Simulation summary

We ran hybrid DFT (HSE06) on SrMgZnGa2 (space group I-4m2) and found that its second-order elastic constant C33 is 86.51 GPa, its second-order elastic constant C44 is 38.12 GPa and its Voigt-Reuss-Hill Poisson ratio ν_VRH is 0.210.
When NaAlSe2 (space group I-42d) is calculated with DFT (r2SCAN), the second-order elastic constant C33 is 28.08 GPa, the second-order elastic constant C44 is 20.32 GPa, the frequency of the highest optical mode at Γ in the computed cell is 381.1 cm⁻¹, the Voigt-Reuss-Hill Poisson ratio ν_VRH is 0.350, the longitudinal wave velocity of the polycrystalline aggregate is 3.773 km/s and the S-wave velocity of the polycrystalline material is 1.814 km/s.
When Ti4C3S (space group P63/mmc) is calculated with hybrid DFT (HSE06), the second-order elastic constant C33 is 447.5 GPa, the second-order elastic constant C44 is 183.7 GPa and the Voigt-Reuss-Hill Poisson ratio ν_VRH is 0.194.
When Hf3MoRu2 (space group P4/mmm) is calculated with DFT (PBEsol), the second-order elastic constant C33 is 338.1 GPa, the second-order elastic constant C44 is 81.40 GPa, the Voigt-Reuss-Hill Poisson ratio ν_VRH is 0.308, the longitudinal wave velocity of the polycrystalline aggregate is 4.808 km/s, the S-wave velocity of the polycrystalline material is 2.532 km/s and the Debye temperature derived from elastic moduli is 328.4 K.
We ran DFT (PBEsol) on PdAu4Ag4 (space group I4/mmm) and found that its second-order elastic constant C33 is 185.7 GPa, its second-order elastic constant C44 is 63.55 GPa, its Voigt-Reuss-Hill Poisson ratio ν_VRH is 0.372, its longitudinal wave velocity of the polycrystalline aggregate is 3.748 km/s, its S-wave velocity of the polycrystalline material is 1.689 km/s and its Debye temperature derived from elastic moduli is 222.8 K.
We ran DFT (r2SCAN) on ZrTi2MoGe2 (space group P4mm) and found that its second-order elastic constant C33 is 302.1 GPa, its second-order elastic constant C44 is 67.66 GPa, its Voigt-Reuss-Hill Poisson ratio ν_VRH is 0.304, its longitudinal wave velocity of the polycrystalline aggregate is 5.900 km/s, its S-wave velocity of the polycrystalline material is 3.129 km/s and its Debye temperature derived from elastic moduli is 407.8 K.
When Zr2TaGe2 (space group P4/mbm) is calculated with hybrid DFT (HSE06), the second-order elastic constant C33 is 238.2 GPa, the second-order elastic constant C44 is 123.5 GPa, the Voigt-Reuss-Hill Poisson ratio ν_VRH is 0.231, the longitudinal wave velocity of the polycrystalline aggregate is 5.718 km/s, the S-wave velocity of the polycrystalline material is 3.382 km/s and the Debye temperature derived from elastic moduli is 423.8 K.
We ran DFT (PBEsol) on YRh4Ga2Al (space group R-3m) and found that its second-order elastic constant C33 is 189.4 GPa, its second-order elastic constant C44 is 68.38 GPa, its Voigt-Reuss-Hill Poisson ratio ν_VRH is 0.332, its longitudinal wave velocity of the polycrystalline aggregate is 5.187 km/s, its S-wave velocity of the polycrystalline material is 2.600 km/s and its Debye temperature derived from elastic moduli is 354.0 K.
We ran DFT (PBEsol) on Nb2VMo5 (space group I4/mmm) and found that its second-order elastic constant C33 is 433.5 GPa, its second-order elastic constant C44 is 77.39 GPa and its Voigt-Reuss-Hill Poisson ratio ν_VRH is 0.321.
We ran DFT (PBEsol) on BaMgAu (space group P-62m) and found that its second-order elastic constant C33 is 64.09 GPa, its second-order elastic constant C44 is 22.36 GPa, its Voigt-Reuss-Hill Poisson ratio ν_VRH is 0.355, its longitudinal wave velocity of the polycrystalline aggregate is 2.760 km/s, its S-wave velocity of the polycrystalline material is 1.308 km/s and its Debye temperature derived from elastic moduli is 144.2 K.
When LaPdZnGe2 (space group I-4m2) is calculated with DFT (PBEsol), the second-order elastic constant C33 is 171.3 GPa, the second-order elastic constant C44 is 45.36 GPa, the Voigt-Reuss-Hill Poisson ratio ν_VRH is 0.304, the longitudinal wave velocity of the polycrystalline aggregate is 4.563 km/s, the S-wave velocity of the polycrystalline material is 2.421 km/s and the Debye temperature derived from elastic moduli is 302.9 K.
When Co4PdAl5 (space group P4/mmm) is calculated with DFT (PBEsol), the second-order elastic constant C33 is 263.8 GPa, the second-order elastic constant C44 is 129.0 GPa, the Voigt-Reuss-Hill Poisson ratio ν_VRH is 0.260, the longitudinal wave velocity of the polycrystalline aggregate is 7.035 km/s, the S-wave velocity of the polycrystalline material is 4.005 km/s and the Debye temperature derived from elastic moduli is 581.7 K.
We ran DFT (PBEsol) on Ta8Zn (space group I4/mmm) and found that its second-order elastic constant C33 is 265.7 GPa, its second-order elastic constant C44 is 80.54 GPa and its Voigt-Reuss-Hill Poisson ratio ν_VRH is 0.384.
When W2MoSiC4 (space group P3m1) is calculated with DFT (PBEsol), the second-order elastic constant C33 is 463.3 GPa, the second-order elastic constant C44 is 35.55 GPa, the Voigt-Reuss-Hill Poisson ratio ν_VRH is 0.390, the longitudinal wave velocity of the polycrystalline aggregate is 5.873 km/s, the S-wave velocity of the polycrystalline material is 2.497 km/s and the Debye temperature derived from elastic moduli is 367.5 K.
We ran DFT (PBEsol) on Hf3Ru2Ni (space group P4/mmm) and found that its second-order elastic constant C33 is 275.0 GPa, its second-order elastic constant C44 is 73.20 GPa, its Voigt-Reuss-Hill Poisson ratio ν_VRH is 0.321, its longitudinal wave velocity of the polycrystalline aggregate is 4.682 km/s, its S-wave velocity of the polycrystalline material is 2.406 km/s and its Debye temperature derived from elastic moduli is 317.0 K.
When FrCdP (space group P4/nmm) is calculated with DFT (PBEsol), the second-order elastic constant C33 is 17.45 GPa, the second-order elastic constant C44 is 13.82 GPa, the Voigt-Reuss-Hill Poisson ratio ν_VRH is 0.191, the longitudinal wave velocity of the polycrystalline aggregate is 2.435 km/s, the S-wave velocity of the polycrystalline material is 1.505 km/s and the Debye temperature derived from elastic moduli is 159.0 K.